Calculated properties

Calculations on Au-197 Mossbauer data on barium palladium gold germanide (Ba₂Pd₃AuGe₄) [P4̄m2, no. 115] with r2SCAN yield a Mössbauer quadrupole splitting of gold of 1.09 mm/s, an electric field gradient (EFG) Vzz at gold nuclei of 10.2 ×10²¹ V/m² and an EFG asymmetry (Au) of 0.00. Calculations on the 197Au Mössbauer spectrum of La3Ni7Au2 [R-3m] with r2SCAN yield a Mössbauer quadrupole splitting of gold of -3.10 mm/s, an electric field gradient (EFG) Vzz at gold nuclei of -29.2 ×10²¹ V/m² and an EFG asymmetry (Au) of 0.00. Calculations on Au-197 Mossbauer data on silver gold telluride (Ag₅Au₂Te₄) [C2/m, no. 12] with r²SCAN+rVV10 yield a Mössbauer quadrupole splitting of gold of 2.83 mm/s, an electric field gradient (EFG) Vzz at gold nuclei of 26.6 ×10²¹ V/m² and an EFG asymmetry (Au) of 0.08. With r2SCAN, we obtain for Ir-193 Mossbauer data on intermetallic La₈Rh₃IrAu₄ [R3̄m, no. 166] a Mössbauer quadrupole splitting of iridium of -0.76 mm/s, an electric field gradient (EFG) Vzz at iridium nuclei of -4.93 ×10²¹ V/m² and an EFG asymmetry (Ir) of 0.00. With r2SCAN, we obtain for the 197Au Mössbauer spectrum of Na2AuZn3 [R-3m] a Mössbauer quadrupole splitting of gold of -1.29 mm/s, an electric field gradient (EFG) Vzz at gold nuclei of -12.2 ×10²¹ V/m² and an EFG asymmetry (Au) of 0.00. Calculations on Au-197 Mossbauer data on lanthanum gold carbide (La₈Au₂C) [C2/m, no. 12] with r2SCAN yield a Mössbauer quadrupole splitting of gold of 2.41 mm/s, an electric field gradient (EFG) Vzz at gold nuclei of 22.3 ×10²¹ V/m² and an EFG asymmetry (Au) of 0.36. Calculations on Ir-193 Mossbauer data on intermetallic Sc₄MgIr₂Zn [R3̄m, no. 166] with r2SCAN yield a Mössbauer quadrupole splitting of iridium of -0.27 mm/s, an electric field gradient (EFG) Vzz at iridium nuclei of -1.78 ×10²¹ V/m² and an EFG asymmetry (Ir) of 0.00. Calculations on Ir-193 Mossbauer data on intermetallic Y₃Mg₃Ir₂Cu [P6̄2m, no. 189] with r2SCAN yield a Mössbauer quadrupole splitting of iridium of 2.46 mm/s, an electric field gradient (EFG) Vzz at iridium nuclei of 15.9 ×10²¹ V/m² and an EFG asymmetry (Ir) of 0.00. With r2SCAN, we obtain for Au-197 Mossbauer data on intermetallic Sc₄Co₃Au [P4/mmm, no. 123] a Mössbauer quadrupole splitting of gold of -2.50 mm/s, an electric field gradient (EFG) Vzz at gold nuclei of -23.6 ×10²¹ V/m² and an EFG asymmetry (Au) of 0.00. Calculations on Ir-193 Mossbauer data on iridium phosphide (IrP₄) [P2₁/c, no. 14] with r2SCAN yield a Mössbauer quadrupole splitting of iridium of 2.24 mm/s, an electric field gradient (EFG) Vzz at iridium nuclei of 13.7 ×10²¹ V/m² and an EFG asymmetry (Ir) of 0.60. Calculations on Ir-193 Mossbauer data on intermetallic Y₂IrAl₈ [P4/mmm, no. 123] with r2SCAN yield a Mössbauer quadrupole splitting of iridium of 0.55 mm/s, an electric field gradient (EFG) Vzz at iridium nuclei of 3.54 ×10²¹ V/m² and an EFG asymmetry (Ir) of 0.00. With r2SCAN, we obtain for Ir-193 Mossbauer data on dysprosium iridium germanide (DyIrGe) [Pnma, no. 62] a Mössbauer quadrupole splitting of iridium of 2.42 mm/s, an electric field gradient (EFG) Vzz at iridium nuclei of 14.0 ×10²¹ V/m² and an EFG asymmetry (Ir) of 0.89. With r²SCAN+rVV10, we obtain for Au-197 Mossbauer data on intermetallic YAuBi₂ [P4/nmm, no. 129] a Mössbauer quadrupole splitting of gold of -0.44 mm/s, an electric field gradient (EFG) Vzz at gold nuclei of -4.19 ×10²¹ V/m² and an EFG asymmetry (Au) of 0.00. Calculations on Ir-193 Mossbauer data on strontium iridium fluoride (SrIrF₅) [C2/c, no. 15] with r2SCAN yield a Mössbauer quadrupole splitting of iridium of -4.28 mm/s, an electric field gradient (EFG) Vzz at iridium nuclei of -24.5 ×10²¹ V/m² and an EFG asymmetry (Ir) of 0.92. Calculations on the 193Ir Mössbauer spectrum of Mg3WIr4 [P4/mmm] with r2SCAN yield a Mössbauer quadrupole splitting of iridium of 0.37 mm/s, an electric field gradient (EFG) Vzz at iridium nuclei of 2.38 ×10²¹ V/m² and an EFG asymmetry (Ir) of 0.28. Calculations on the 197Au Mössbauer spectrum of RhAuZn [P63/mmc] with r2SCAN yield a Mössbauer quadrupole splitting of gold of -0.38 mm/s, an electric field gradient (EFG) Vzz at gold nuclei of -3.61 ×10²¹ V/m² and an EFG asymmetry (Au) of 0.00. With r2SCAN, we obtain for the 193Ir Mössbauer spectrum of Cr3Rh3Ir2 [Immm] a Mössbauer quadrupole splitting of iridium of 1.75 mm/s, an electric field gradient (EFG) Vzz at iridium nuclei of 11.4 ×10²¹ V/m² and an EFG asymmetry (Ir) of 0.04. With r2SCAN, we obtain for the 197Au Mössbauer spectrum of Sr2MgAu [Amm2] a Mössbauer quadrupole splitting of gold of 1.12 mm/s, an electric field gradient (EFG) Vzz at gold nuclei of 10.3 ×10²¹ V/m² and an EFG asymmetry (Au) of 0.43. Calculations on the 197Au Mössbauer spectrum of Fe2RhAu [P4/mmm] with r2SCAN yield a Mössbauer quadrupole splitting of gold of 1.21 mm/s, an electric field gradient (EFG) Vzz at gold nuclei of 11.4 ×10²¹ V/m² and an EFG asymmetry (Au) of 0.00. Calculations on Ir-193 Mossbauer data on strontium calcium iridium oxide (SrCaIrO₆) [P3̄1c, no. 163] with r2SCAN yield a Mössbauer quadrupole splitting of iridium of 1.00 mm/s, an electric field gradient (EFG) Vzz at iridium nuclei of 6.52 ×10²¹ V/m² and an EFG asymmetry (Ir) of 0.00. With r2SCAN, we obtain for Au-197 Mossbauer data on intermetallic Mg₅IrAu [P4/mmm, no. 123] a Mössbauer quadrupole splitting of gold of 2.15 mm/s, an electric field gradient (EFG) Vzz at gold nuclei of 20.3 ×10²¹ V/m² and an EFG asymmetry (Au) of 0.00. Calculations on the 193Ir Mössbauer spectrum of Ir2Cu [P-3m1] with r2SCAN yield a Mössbauer quadrupole splitting of iridium of 0.40 mm/s, an electric field gradient (EFG) Vzz at iridium nuclei of 2.58 ×10²¹ V/m² and an EFG asymmetry (Ir) of 0.00. Calculations on the 197Au Mössbauer spectrum of LaScAu2 [P4/mmm] with r2SCAN yield a Mössbauer quadrupole splitting of gold of -2.00 mm/s, an electric field gradient (EFG) Vzz at gold nuclei of -18.8 ×10²¹ V/m² and an EFG asymmetry (Au) of 0.00. Calculations on Au-197 Mossbauer data on intermetallic NbAuZnGa [Pmmm, no. 47] with r2SCAN yield a Mössbauer quadrupole splitting of gold of 3.00 mm/s, an electric field gradient (EFG) Vzz at gold nuclei of 28.2 ×10²¹ V/m² and an EFG asymmetry (Au) of 0.17.